Crystal, Symmetry, Functional, Result
NZr2, P4_2/mnm, DFT-r2SCAN, r2SCAN electron-phonon resistivity at 300 K in the lowest-resistivity direction 15.67 uOhm cm; r2SCAN electrical resistivity anisotropy ratio (max/min) 2.82; phonon-limited resistivity at 77 K from the Ziman formula (r2SCAN) 2.71 uOhm cm; r2SCAN phonon-limited TCR at 300 K 0.42 % per K; r2SCAN Drude scattering time τ at 300 K 11.2 fs; intraband plasma energy at the r2SCAN level 3.98 eV
Hg2Na, P6/mmm, DFT-r2SCAN, r2SCAN electron-phonon resistivity at 300 K in the lowest-resistivity direction 19.54 uOhm cm; r2SCAN electrical resistivity anisotropy ratio (max/min) 1.26; phonon-limited resistivity at 77 K from the Ziman formula (r2SCAN) 5.58 uOhm cm; r2SCAN phonon-limited TCR at 300 K 0.34 % per K; r2SCAN Drude scattering time τ at 300 K 5.1 fs; intraband plasma energy at the r2SCAN level 6.48 eV
CdLi2Mg, Fm-3m, DFT-r2SCAN, r2SCAN electron-phonon resistivity at 300 K in the lowest-resistivity direction 8.09 uOhm cm; r2SCAN electrical resistivity anisotropy ratio (max/min) 1; phonon-limited resistivity at 77 K from the Ziman formula (r2SCAN) 1.33 uOhm cm; r2SCAN phonon-limited TCR at 300 K 0.37 % per K; r2SCAN Drude scattering time τ at 300 K 11.0 fs; intraband plasma energy at the r2SCAN level 7.42 eV
Au2CaPd4Y, I4/mmm, DFT-r2SCAN, r2SCAN electron-phonon resistivity at 300 K in the lowest-resistivity direction 4.34 uOhm cm; r2SCAN electrical resistivity anisotropy ratio (max/min) 1.23; phonon-limited resistivity at 77 K from the Ziman formula (r2SCAN) 0.90 uOhm cm; r2SCAN phonon-limited TCR at 300 K 0.35 % per K; τ_Drude(300 K) 49.4 fs; intraband plasma energy at the r2SCAN level 4.46 eV
AuHLaSi, P3m1, DFT-r2SCAN, r2SCAN electron-phonon resistivity at 300 K in the lowest-resistivity direction 31.66 uOhm cm; r2SCAN electrical resistivity anisotropy ratio (max/min) 2.82; phonon-limited resistivity at 77 K from the Ziman formula (r2SCAN) 9.73 uOhm cm; r2SCAN phonon-limited TCR at 300 K 0.401 % per K; r2SCAN Drude scattering time τ at 300 K 5.0 fs; intraband plasma energy at the r2SCAN level 4.20 eV
SbTeThY, P4/mmm, DFT-r2SCAN, r2SCAN electron-phonon resistivity at 300 K in the lowest-resistivity direction 31.04 uOhm cm; r2SCAN electrical resistivity anisotropy ratio (max/min) 1.08; phonon-limited resistivity at 77 K from the Ziman formula (r2SCAN) 7.11 uOhm cm; r2SCAN phonon-limited TCR at 300 K 0.342 % per K; r2SCAN Drude scattering time τ at 300 K 6.1 fs; intraband plasma energy at the r2SCAN level 4.93 eV
N2SSc3, P6_3/mmc, DFT-r2SCAN, r2SCAN electron-phonon resistivity at 300 K in the lowest-resistivity direction 11.98 uOhm cm; r2SCAN electrical resistivity anisotropy ratio (max/min) 32.73; phonon-limited resistivity at 77 K from the Ziman formula (r2SCAN) 0.67 uOhm cm; r2SCAN phonon-limited TCR at 300 K 0.481 % per K; r2SCAN Drude scattering time τ at 300 K 22.7 fs; intraband plasma energy at the r2SCAN level 3.49 eV
AsNb, P-6m2, DFT-r2SCAN, r2SCAN electron-phonon resistivity at 300 K in the lowest-resistivity direction 15.31 uOhm cm; r2SCAN electrical resistivity anisotropy ratio (max/min) 2.63; phonon-limited resistivity at 77 K from the Ziman formula (r2SCAN) 2.88 uOhm cm; r2SCAN phonon-limited TCR at 300 K 0.386 % per K; r2SCAN Drude scattering time τ at 300 K 48.6 fs; intraband plasma energy at the r2SCAN level 1.96 eV
YIr2Si2, I4/mmm, DFT-r2SCAN, r2SCAN electron-phonon resistivity at 300 K in the lowest-resistivity direction 11.27 uOhm cm; r2SCAN electrical resistivity anisotropy ratio (max/min) 2.24; phonon-limited resistivity at 77 K from the Ziman formula (r2SCAN) 2.49 uOhm cm; r2SCAN phonon-limited TCR at 300 K 0.385 % per K; r2SCAN Drude scattering time τ at 300 K 13.7 fs; intraband plasma energy at the r2SCAN level 4.48 eV
LuMgPd2, Fm-3m, DFT-r2SCAN, r2SCAN electron-phonon resistivity at 300 K in the lowest-resistivity direction 8.77 uOhm cm; r2SCAN electrical resistivity anisotropy ratio (max/min) 1; phonon-limited resistivity at 77 K from the Ziman formula (r2SCAN) 1.90 uOhm cm; r2SCAN phonon-limited TCR at 300 K 0.34 % per K; τ_Drude(300 K) 11.6 fs; intraband plasma energy at the r2SCAN level 6.92 eV
HfAl6, Cmmm, DFT-r2SCAN, "r2SCAN electron-phonon resistivity at 300 K in the lowest-resistivity direction 8.79 uOhm cm; r2SCAN electrical resistivity anisotropy ratio (max/min) 1.7; resistivity due to phonon scattering at 77 K, calculated with Ziman's formula 1.04 uOhm cm; r2SCAN phonon-limited TCR at 300 K 0.397 % per K; r2SCAN Drude scattering time τ at 300 K 13.2 fs; intraband plasma energy at the r2SCAN level 6.01 eV"
Li3P2, I4/mmm, DFT-r2SCAN, r2SCAN electron-phonon resistivity at 300 K in the lowest-resistivity direction 35.61 uOhm cm; r2SCAN electrical resistivity anisotropy ratio (max/min) 1.27; phonon-limited resistivity at 77 K from the Ziman formula (r2SCAN) 6.33 uOhm cm; r2SCAN phonon-limited TCR at 300 K 0.37 % per K; r2SCAN Drude scattering time τ at 300 K 7.6 fs; intraband plasma energy at the r2SCAN level 4.11 eV
Be5Pd2Y, P-6m2, DFT-r2SCAN, r2SCAN electron-phonon resistivity at 300 K in the lowest-resistivity direction 25.85 uOhm cm; r2SCAN electrical resistivity anisotropy ratio (max/min) 1.11; phonon-limited resistivity at 77 K from the Ziman formula (r2SCAN) 3.30 uOhm cm; r2SCAN phonon-limited TCR at 300 K 0.426 % per K; r2SCAN Drude scattering time τ at 300 K 10.5 fs; intraband plasma energy at the r2SCAN level 4.10 eV
CuGePSe, R3m, DFT-r2SCAN, r2SCAN electron-phonon resistivity at 300 K in the lowest-resistivity direction 53.84 uOhm cm
BeSiTh, P6_3/mmc, DFT-r2SCAN, r2SCAN electron-phonon resistivity at 300 K in the lowest-resistivity direction 10.81 uOhm cm; r2SCAN electrical resistivity anisotropy ratio (max/min) 1.42; phonon-limited resistivity at 77 K from the Ziman formula (r2SCAN) 1.41 uOhm cm; r2SCAN phonon-limited TCR at 300 K 0.41 % per K; r2SCAN Drude scattering time τ at 300 K 40.1 fs; intraband plasma energy at the r2SCAN level 3.19 eV
Ba2NiSi3, P-62m, DFT-r2SCAN, r2SCAN electron-phonon resistivity at 300 K in the lowest-resistivity direction 20.90 uOhm cm
AlB2, P6/mmm, DFT-r2SCAN, r2SCAN electron-phonon resistivity at 300 K in the lowest-resistivity direction 3.55 uOhm cm; r2SCAN electrical resistivity anisotropy ratio (max/min) 1.19; phonon-limited resistivity at 77 K from the Ziman formula (r2SCAN) 0.12 uOhm cm; phonon-limited temperature coefficient of resistivity α (300 K) 0.55 % per K; r2SCAN Drude scattering time τ at 300 K 14.6 fs; intraband plasma energy at the r2SCAN level 9.19 eV
BaNPt, P4_2/mmc, DFT-r2SCAN, r2SCAN electron-phonon resistivity at 300 K in the lowest-resistivity direction 4.22 uOhm cm; r2SCAN electrical resistivity anisotropy ratio (max/min) 42.45; phonon-limited resistivity at 77 K from the Ziman formula (r2SCAN) 0.95 uOhm cm; r2SCAN phonon-limited TCR at 300 K 0.429 % per K; r2SCAN Drude scattering time τ at 300 K 42.4 fs; intraband plasma energy at the r2SCAN level 4.29 eV
H3NaPd, Pm-3m, DFT-r2SCAN, "r2SCAN electron-phonon resistivity at 300 K in the lowest-resistivity direction 2.27 uOhm cm; r2SCAN electrical resistivity anisotropy ratio (max/min) 1; resistivity due to phonon scattering at 77 K, calculated with Ziman's formula 0.10 uOhm cm; r2SCAN phonon-limited TCR at 300 K 0.88 % per K; r2SCAN Drude scattering time τ at 300 K 46.2 fs; intraband plasma energy at the r2SCAN level 6.84 eV"
Ca3Cd3PdPt2, P-62m, DFT-r2SCAN, r2SCAN electron-phonon resistivity at 300 K in the lowest-resistivity direction 10.23 uOhm cm; r2SCAN electrical resistivity anisotropy ratio (max/min) 1.21; phonon-limited resistivity at 77 K from the Ziman formula (r2SCAN) 2.14 uOhm cm; r2SCAN phonon-limited TCR at 300 K 0.348 % per K; τ_Drude(300 K) 21.7 fs; intraband plasma energy at the r2SCAN level 4.56 eV
Ca3RhPt2Cd3, P-62m, DFT-r2SCAN, r2SCAN electron-phonon resistivity at 300 K in the lowest-resistivity direction 14.48 uOhm cm; r2SCAN electrical resistivity anisotropy ratio (max/min) 1.53; phonon-limited resistivity at 77 K from the Ziman formula (r2SCAN) 3.21 uOhm cm; r2SCAN phonon-limited TCR at 300 K 0.348 % per K; τ_Drude(300 K) 27.6 fs; intraband plasma energy at the r2SCAN level 3.29 eV
Pd5HgAs, P4/mmm, DFT-r2SCAN, r2SCAN electron-phonon resistivity at 300 K in the lowest-resistivity direction 9.12 uOhm cm
AlC2GeTi4, P-6m2, DFT-r2SCAN, r2SCAN electron-phonon resistivity at 300 K in the lowest-resistivity direction 15.44 uOhm cm; r2SCAN electrical resistivity anisotropy ratio (max/min) 1.87; phonon-limited resistivity at 77 K from the Ziman formula (r2SCAN) 1.67 uOhm cm; phonon-limited temperature coefficient of resistivity α (300 K) 0.43 % per K; r2SCAN Drude scattering time τ at 300 K 19.3 fs; intraband plasma energy at the r2SCAN level 3.73 eV
NiScSn, F-43m, DFT-r2SCAN, "r2SCAN electron-phonon resistivity at 300 K in the lowest-resistivity direction 38.18 uOhm cm; r2SCAN electrical resistivity anisotropy ratio (max/min) 1; resistivity due to phonon scattering at 77 K, calculated with Ziman's formula 5.77 uOhm cm; r2SCAN phonon-limited TCR at 300 K 0.36 % per K; r2SCAN Drude scattering time τ at 300 K 7.4 fs; intraband plasma energy at the r2SCAN level 4.15 eV"
Ga3Zr, I4/mmm, DFT-r2SCAN, r2SCAN electron-phonon resistivity at 300 K in the lowest-resistivity direction 13.50 uOhm cm; r2SCAN electrical resistivity anisotropy ratio (max/min) 1.07; phonon-limited resistivity at 77 K from the Ziman formula (r2SCAN) 2.28 uOhm cm; r2SCAN phonon-limited TCR at 300 K 0.36 % per K; r2SCAN Drude scattering time τ at 300 K 12.9 fs; intraband plasma energy at the r2SCAN level 5.25 eV
AsMgNi, P4/nmm, DFT-r2SCAN, r2SCAN electron-phonon resistivity at 300 K in the lowest-resistivity direction 32.20 uOhm cm; r2SCAN electrical resistivity anisotropy ratio (max/min) 1.18; phonon-limited resistivity at 77 K from the Ziman formula (r2SCAN) 5.69 uOhm cm; r2SCAN phonon-limited TCR at 300 K 0.36 % per K; r2SCAN Drude scattering time τ at 300 K 8.9 fs; intraband plasma energy at the r2SCAN level 4.03 eV
Ga2La3Ni4, C2/m, DFT-r2SCAN, r2SCAN electron-phonon resistivity at 300 K in the lowest-resistivity direction 68.16 uOhm cm
CdPtSr, P-62m, DFT-r2SCAN, r2SCAN electron-phonon resistivity at 300 K in the lowest-resistivity direction 14.07 uOhm cm; r2SCAN electrical resistivity anisotropy ratio (max/min) 1.08; phonon-limited resistivity at 77 K from the Ziman formula (r2SCAN) 3.03 uOhm cm; r2SCAN phonon-limited TCR at 300 K 0.34 % per K; τ_Drude(300 K) 21.4 fs; intraband plasma energy at the r2SCAN level 3.98 eV
Ca3AlN, Pm-3m, DFT-r2SCAN, "r2SCAN electron-phonon resistivity at 300 K in the lowest-resistivity direction 27.76 uOhm cm; r2SCAN electrical resistivity anisotropy ratio (max/min) 1; resistivity due to phonon scattering at 77 K, calculated with Ziman's formula 3.78 uOhm cm; r2SCAN phonon-limited TCR at 300 K 0.372 % per K; r2SCAN Drude scattering time τ at 300 K 12.7 fs; intraband plasma energy at the r2SCAN level 3.73 eV"
H2RhSr2, I4/mmm, DFT-r2SCAN, r2SCAN electron-phonon resistivity at 300 K in the lowest-resistivity direction 21.82 uOhm cm; r2SCAN electrical resistivity anisotropy ratio (max/min) 4.34; phonon-limited resistivity at 77 K from the Ziman formula (r2SCAN) 5.89 uOhm cm; r2SCAN phonon-limited TCR at 300 K 0.372 % per K; r2SCAN Drude scattering time τ at 300 K 19.0 fs; intraband plasma energy at the r2SCAN level 2.96 eV
CaLa2Po2Sb, P-3m1, DFT-r2SCAN, r2SCAN electron-phonon resistivity at 300 K in the lowest-resistivity direction 28.89 uOhm cm; r2SCAN electrical resistivity anisotropy ratio (max/min) 4.69; phonon-limited resistivity at 77 K from the Ziman formula (r2SCAN) 7.84 uOhm cm; r2SCAN phonon-limited TCR at 300 K 0.35 % per K; r2SCAN Drude scattering time τ at 300 K 17.9 fs; intraband plasma energy at the r2SCAN level 2.64 eV
LaPtSi, P-6m2, DFT-r2SCAN, r2SCAN electron-phonon resistivity at 300 K in the lowest-resistivity direction 35.82 uOhm cm; r2SCAN electrical resistivity anisotropy ratio (max/min) 6.49; phonon-limited resistivity at 77 K from the Ziman formula (r2SCAN) 9.56 uOhm cm; r2SCAN phonon-limited TCR at 300 K 0.35 % per K; r2SCAN Drude scattering time τ at 300 K 5.0 fs; intraband plasma energy at the r2SCAN level 4.42 eV